Calculated properties

Al₈V₄Sc [#139] by r²SCAN -> first-neighbor distance r(V–Al) 2.62 Å, first-neighbor distance r(Sc–Al) 2.91 Å
Au₂AgY₄ [#166] by r²SCAN -> first-neighbor distance r(Y–Au) 2.97 Å, first-neighbor distance r(Y–Ag) 3.10 Å
HgLiPO₄ [#82] by r²SCAN -> first-neighbor distance r(P–O) 1.55 Å, first-neighbor distance r(Li–O) 1.96 Å, first-neighbor distance r(Hg–O) 2.26 Å
Ca2TiWO6 [P21/c] by r2SCAN+U -> first-neighbor distance r(Ti–O) 1.94 Å, first-neighbor distance r(W–O) 2.00 Å, first-neighbor distance r(Ca–O) 2.35 Å
SrSn2Se4 [Cmcm] by r2SCAN+rVV10 -> first-neighbor distance r(Sn–Se) 2.71 Å, first-neighbor distance r(Sr–Se) 3.07 Å
Nb₃Cs₂O₅F₇ [#15] by r²SCAN -> first-neighbor distance r(Nb–O) 1.79 Å, first-neighbor distance r(Nb–F) 1.93 Å, first-neighbor distance r(Cs–F) 2.97 Å
Pu₂CeCs₃Se₆ [#12] by r2SCAN+rVV10 -> first-neighbor distance r(Pu–Se) 2.95 Å, first-neighbor distance r(Ce–Se) 2.99 Å, first-neighbor distance r(Cs–Se) 3.58 Å
ZrK₄S₄ [#2] by r2SCAN+rVV10 -> first-neighbor distance r(Zr–S) 2.39 Å, first-neighbor distance r(K–S) 3.06 Å
Np₃Tl₄RbO₁₂ [#229] by r²SCAN -> first-neighbor distance r(Np–O) 1.83 Å, first-neighbor distance r(Rb–O) 2.58 Å, first-neighbor distance r(Tl–O) 3.12 Å
Al₄PtAcSi₂ [#123] by r²SCAN -> NN Si–Si separation 2.36 Å, first-neighbor distance r(Pt–Al) 2.56 Å, first-neighbor distance r(Ac–Si) 3.31 Å
ZnTe [#59] by r2SCAN+rVV10 -> first-neighbor distance r(Zn–Te) 2.60 Å
TiNb2Pt [P42/mmc] by r²SCAN -> NN Nb–Nb separation 2.56 Å, NN Ti–Ti separation 2.56 Å, first-neighbor distance r(Nb–Pt) 2.86 Å
Re₂RbO₂F₉ [#13] by r2SCAN+rVV10 -> first-neighbor distance r(Re–O) 1.66 Å, first-neighbor distance r(Re–F) 1.87 Å, first-neighbor distance r(Rb–F) 2.85 Å
NaFr₃Cl₄ [#38] by r2SCAN+rVV10 -> first-neighbor distance r(Na–Cl) 2.65 Å, first-neighbor distance r(Fr–Cl) 3.46 Å
HfAg₂SrF₈ [#47] by r²SCAN -> first-neighbor distance r(Hf–F) 2.05 Å, first-neighbor distance r(Sr–F) 2.40 Å, first-neighbor distance r(Ag–F) 2.41 Å
Co₂CrV [#123] by r²SCAN -> first-neighbor distance r(Cr–Co) 2.48 Å, first-neighbor distance r(V–Co) 2.48 Å
La₅Sr [#123] by r²SCAN -> NN La–La separation 3.72 Å, NN Sr–Sr separation 3.81 Å
RbBiSe₂O₈ [#147] by r²SCAN -> first-neighbor distance r(Se–O) 1.62 Å, first-neighbor distance r(Bi–O) 2.34 Å, first-neighbor distance r(Rb–O) 3.14 Å
Cu₂BaP₂Se₆ [#2] by r2SCAN+rVV10 -> first-neighbor distance r(P–Se) 2.16 Å, first-neighbor distance r(Cu–Se) 2.34 Å, first-neighbor distance r(Ba–Se) 3.28 Å
Sn₄Ni₃MgSr₂ [#115] by r²SCAN -> first-neighbor distance r(Ni–Sn) 2.56 Å, first-neighbor distance r(Mg–Sn) 2.76 Å, first-neighbor distance r(Sr–Sn) 3.40 Å
N₂H₈MoO₄ [#12] by r2SCAN+rVV10 -> first-neighbor distance r(N–H) 1.03 Å, first-neighbor distance r(H–O) 1.73 Å, first-neighbor distance r(Mo–O) 1.77 Å
Ag₄RbCl₇ [#71] by r2SCAN+rVV10 -> first-neighbor distance r(Ag–Cl) 2.46 Å, first-neighbor distance r(Rb–Cl) 3.56 Å
Sc3Pd2 [P4/mmm] by r²SCAN -> first-neighbor distance r(Sc–Pd) 2.83 Å, NN Sc–Sc separation 3.26 Å
InTl₂I₃ [#71] by r2SCAN+rVV10 -> first-neighbor distance r(In–I) 3.45 Å, first-neighbor distance r(Tl–I) 3.47 Å
MnP₃O₉ [#9] by r2SCAN+U -> first-neighbor distance r(P–O) 1.47 Å, first-neighbor distance r(Mn–O) 1.90 Å
Ag₅La [#216] by r²SCAN -> NN Ag–Ag separation 2.77 Å, first-neighbor distance r(La–Ag) 3.27 Å
Al₃Pd₄Sc [#166] by r²SCAN -> first-neighbor distance r(Pd–Al) 2.57 Å, first-neighbor distance r(Sc–Pd) 2.74 Å
YCe₂Na₃S₆ [#12] by r²SCAN -> first-neighbor distance r(Y–S) 2.76 Å, first-neighbor distance r(Ce–S) 2.85 Å, first-neighbor distance r(Na–S) 2.93 Å
UCs₂S₃ [#12] by r2SCAN+rVV10 -> first-neighbor distance r(U–S) 2.74 Å, first-neighbor distance r(Cs–S) 3.26 Å
Co₅Nb₄Sb₅ [#82] by r²SCAN -> first-neighbor distance r(Nb–Co) 2.44 Å, first-neighbor distance r(Co–Sb) 2.50 Å
VZr₁₁O₂₄ [#25] by r2SCAN+U -> first-neighbor distance r(V–O) 1.82 Å, first-neighbor distance r(Zr–O) 2.02 Å
Ir₃RhTi₄ [#139] by r²SCAN -> first-neighbor distance r(Ti–Ir) 2.68 Å, first-neighbor distance r(Ti–Rh) 2.69 Å